compound & system & theory & remark & result \\
\hline
a parallel bilayer of WS2 in AbA BcB stacking & sites lettered from the bottom, anions in capitals, doped by two symmetric gates, carriers at 300 K, atoms held fixed & rev-vdW-DF2 & not checked against measurements & carrier density in layer 1 from the bottom normalized to the total of 0.3×10¹³ electrons/cm² 0.61; carrier density in layer 2 from the bottom normalized to the total of 0.3×10¹³ electrons/cm² 0.39; carrier density in layer 1 from the bottom normalized to the total of 1×10¹³ electrons/cm² 0.59; carrier density in layer 2 from the bottom normalized to the total of 1×10¹³ electrons/cm² 0.41; carrier density in layer 1 from the bottom normalized to the total of 3×10¹³ electrons/cm² 0.57; carrier density in layer 2 from the bottom normalized to the total of 3×10¹³ electrons/cm² 0.43 \\
4-layer stack of H-MoTe2 in AbA BcB AbA BcB stacking & stacking read from the bottom up, capitals denote anions, electrostatically doped in a symmetric double-gate geometry, carrier temperature 300 K, ions clamped & rev-vdW-DF2 with spin-orbit coupling & not checked against measurements & carrier density in layer 1 from the bottom normalized to the total of 0.3×10¹³ electrons/cm² 0.17; carrier density in layer 2 from the bottom normalized to the total of 0.3×10¹³ electrons/cm² 0.29; carrier density in layer 3 from the bottom normalized to the total of 0.3×10¹³ electrons/cm² 0.40; carrier density in layer 4 from the bottom normalized to the total of 0.3×10¹³ electrons/cm² 0.14; carrier density in layer 1 from the bottom normalized to the total of 1×10¹³ electrons/cm² 0.19; carrier density in layer 2 from the bottom normalized to the total of 1×10¹³ electrons/cm² 0.28 \\
a parallel bilayer of WS2 on MoS2 in AbA CaC stacking & sites lettered from the bottom, anions in capitals, strained to a common lattice, doped by two symmetric gates, carriers at 300 K, atoms held fixed & rev-vdW-DF2 with spin-orbit coupling & not checked against measurements & carrier density in layer 1 from the bottom normalized to the total of 0.3×10¹³ electrons/cm² 0.75; carrier density in layer 2 from the bottom normalized to the total of 0.3×10¹³ electrons/cm² 0.25; carrier density in layer 1 from the bottom normalized to the total of 1×10¹³ electrons/cm² 0.69; carrier density in layer 2 from the bottom normalized to the total of 1×10¹³ electrons/cm² 0.31; carrier density in layer 1 from the bottom normalized to the total of 3×10¹³ electrons/cm² 0.62; carrier density in layer 2 from the bottom normalized to the total of 3×10¹³ electrons/cm² 0.38 \\
stack of two α-In2Se3-type In2S3 quintuple layers in the AbBcA BaCcB configuration with their tetrahedrally coordinated sides at the outer surfaces & stacking read from the bottom up, capitals denote anions, electrostatically doped in a symmetric double-gate geometry, carrier temperature 300 K, ions clamped & rev-vdW-DF2 & not checked against measurements & carrier density in layer 1 from the bottom normalized to the total of 0.3×10¹³ electrons/cm² 0.50; carrier density in layer 2 from the bottom normalized to the total of 0.3×10¹³ electrons/cm² 0.50; carrier density in layer 1 from the bottom normalized to the total of 1×10¹³ electrons/cm² 0.50; carrier density in layer 2 from the bottom normalized to the total of 1×10¹³ electrons/cm² 0.50; carrier density in layer 1 from the bottom normalized to the total of 3×10¹³ electrons/cm² 0.50; carrier density in layer 2 from the bottom normalized to the total of 3×10¹³ electrons/cm² 0.50 \\
a parallel bilayer of GaS in AbbA BccB stacking & sites lettered from the bottom, anions in capitals, doped by two symmetric gates, carriers at 300 K, atoms held fixed & r2SCAN+rVV10 & not checked against measurements & carrier density in layer 1 from the bottom normalized to the total of 0.3×10¹³ electrons/cm² 0.49; carrier density in layer 2 from the bottom normalized to the total of 0.3×10¹³ electrons/cm² 0.51; carrier density in layer 1 from the bottom normalized to the total of 1×10¹³ electrons/cm² 0.49; carrier density in layer 2 from the bottom normalized to the total of 1×10¹³ electrons/cm² 0.51; carrier density in layer 1 from the bottom normalized to the total of 3×10¹³ electrons/cm² 0.49; carrier density in layer 2 from the bottom normalized to the total of 3×10¹³ electrons/cm² 0.51 \\
an antiparallel bilayer of PtSe2 in AbC AcB stacking & sites lettered from the bottom, anions in capitals, doped by two symmetric gates, carriers at 300 K, atoms held fixed & rev-vdW-DF2 with spin-orbit coupling & not checked against measurements & carrier density in layer 1 from the bottom normalized to the total of 0.3×10¹³ electrons/cm² 0.45; carrier density in layer 2 from the bottom normalized to the total of 0.3×10¹³ electrons/cm² 0.55; carrier density in layer 1 from the bottom normalized to the total of 1×10¹³ electrons/cm² 0.45; carrier density in layer 2 from the bottom normalized to the total of 1×10¹³ electrons/cm² 0.55; carrier density in layer 1 from the bottom normalized to the total of 3×10¹³ electrons/cm² 0.45; carrier density in layer 2 from the bottom normalized to the total of 3×10¹³ electrons/cm² 0.55 \\
parallel-stacked bilayer MoSe2 in AbA BcB registry & stacking read from the bottom up, capitals denote anions, electrostatically doped in a symmetric double-gate geometry, carrier temperature 300 K, ions clamped & LDA & not checked against measurements & carrier density in layer 1 from the bottom normalized to the total of 0.3×10¹³ electrons/cm² 0.59; carrier density in layer 2 from the bottom normalized to the total of 0.3×10¹³ electrons/cm² 0.41; carrier density in layer 1 from the bottom normalized to the total of 1×10¹³ electrons/cm² 0.58; carrier density in layer 2 from the bottom normalized to the total of 1×10¹³ electrons/cm² 0.42; carrier density in layer 1 from the bottom normalized to the total of 3×10¹³ electrons/cm² 0.57; carrier density in layer 2 from the bottom normalized to the total of 3×10¹³ electrons/cm² 0.43 \\
parallel-stacked bilayer MoS2 in AbA BcB registry & stacking read from the bottom up, capitals denote anions, electrostatically doped in a symmetric double-gate geometry, carrier temperature 300 K, ions clamped & rev-vdW-DF2 & not checked against measurements & carrier density in layer 1 from the bottom normalized to the total of 0.3×10¹³ electrons/cm² 0.64; carrier density in layer 2 from the bottom normalized to the total of 0.3×10¹³ electrons/cm² 0.36; carrier density in layer 1 from the bottom normalized to the total of 1×10¹³ electrons/cm² 0.62; carrier density in layer 2 from the bottom normalized to the total of 1×10¹³ electrons/cm² 0.38; carrier density in layer 1 from the bottom normalized to the total of 3×10¹³ electrons/cm² 0.58; carrier density in layer 2 from the bottom normalized to the total of 3×10¹³ electrons/cm² 0.42 \\